{"compound": "chalcopyrite ZnGeSb2", "space_group": "I-42d", "system": "(110) surface", "method": "RPBE", "remark": "relaxed again to a volume 9% larger than its try's", "DFT (RPBE) adsorption energy for H* [eV]": 0.05, "*OH adsorption energy ΔE from RPBE [eV]": 0.06, "RPBE adsorption energy of H relative to that of OH [eV]": -0.01}
{"compound": "TmCu₄Ge₂", "space_group": "No. 136", "method": "RPBE", "DFT (RPBE) adsorption energy for H* [eV]": -0.20}
{"compound": "La₆Mg₂₂Al", "space_group": "No. 225", "method": "RPBE", "DFT (RPBE) adsorption energy for H* [eV]": -0.84}
{"compound": "Li2ZnGe3", "space_group": "P3m1", "system": "(0001) surface", "method": "RPBE", "DFT (RPBE) adsorption energy for H* [eV]": -0.09, "DFT (RPBE) adsorption energy for N* [eV]": 0.66, "RPBE adsorption energy difference E_ads(H) − E_ads(N) [eV]": -0.751}
{"compound": "TiNi₆Zn₅", "space_group": "No. 65", "system": "slab: large", "method": "RPBE", "DFT (RPBE) adsorption energy for H* [eV]": -0.55, "DFT (RPBE) adsorption energy for S* [eV]": -1.97, "RPBE adsorption energy difference E_ads(H) − E_ads(S) [eV]": 1.42}
{"compound": "Nb4GaC2", "space_group": "Cmcm", "system": "(130) surface", "method": "RPBE", "DFT (RPBE) adsorption energy for H* [eV]": -1.15}
{"compound": "Hf₂Pd₃Zn(0001) surface", "space_group": "No. 164", "method": "RPBE", "DFT (RPBE) adsorption energy for H* [eV]": -0.11}
{"compound": "HfMoN(110) surface", "space_group": "No. 129", "system": "slab: large", "method": "RPBE", "DFT (RPBE) adsorption energy for H* [eV]": -0.663}
{"compound": "EuCu₂Al₃(10-10) surface", "space_group": "No. 191", "method": "RPBE", "DFT (RPBE) adsorption energy for H* [eV]": -0.41, "*NH₂ adsorption energy ΔE from RPBE [eV]": -0.78, "RPBE adsorption energy of H relative to that of NH₂ [eV]": 0.37}
{"compound": "Ni2HfSi", "space_group": "Pnma", "system": "(101) surface, slab: large", "method": "RPBE", "DFT (RPBE) adsorption energy for H* [eV]": -0.453, "*CO adsorption energy ΔE from RPBE [eV]": -1.45, "RPBE adsorption energy of H relative to that of CO [eV]": 0.99}
{"compound": "MgCd₅(0001) surface", "space_group": "No. 189", "method": "RPBE", "remark": "relaxed again to a volume 10% larger than its try's", "DFT (RPBE) adsorption energy for H* [eV]": 0.65}
{"compound": "LaMn₂Ge₂(103) surface", "space_group": "No. 139", "method": "RPBE", "DFT (RPBE) adsorption energy for H* [eV]": 0.03, "DFT (RPBE) adsorption energy for S* [eV]": -1.44, "RPBE adsorption energy difference E_ads(H) − E_ads(S) [eV]": 1.47}
{"compound": "SrLa₄Pt₄(001) surface", "space_group": "No. 87", "system": "slab: large", "method": "RPBE", "DFT (RPBE) adsorption energy for H* [eV]": -0.07, "*CO adsorption energy ΔE from RPBE [eV]": -0.708, "RPBE adsorption energy of H relative to that of CO [eV]": 0.64}
{"compound": "body-centered cubic gold(211) surface", "method": "RPBE", "DFT (RPBE) adsorption energy for H* [eV]": 0.43, "DFT (RPBE) adsorption energy for Cl* [eV]": 0.14, "RPBE adsorption energy difference E_ads(H) − E_ads(Cl) [eV]": 0.29}
{"compound": "IrCu(0001) surface", "space_group": "No. 166", "method": "RPBE", "DFT (RPBE) adsorption energy for H* [eV]": -0.41, "*CO adsorption energy ΔE from RPBE [eV]": -1.716, "RPBE adsorption energy of H relative to that of CO [eV]": 1.31}
{"compound": "dicobalt boride(211) surface", "space_group": "No. 140", "method": "RPBE", "DFT (RPBE) adsorption energy for H* [eV]": -0.46, "DFT (RPBE) adsorption energy for S* [eV]": -1.865, "RPBE adsorption energy difference E_ads(H) − E_ads(S) [eV]": 1.41}